First-principles data

At the r²SCAN+rVV10 level, a two-dimensional crystal of Bi1 Sb1 Se2 Te1 (remark: doubtful: it includes the strain energy of another functional's geometry) shows a ΔHf of -0.21 eV atom⁻¹.
At the WC level, TiMoGe2 (P-6m2) shows a ΔHf of -0.31 eV atom⁻¹.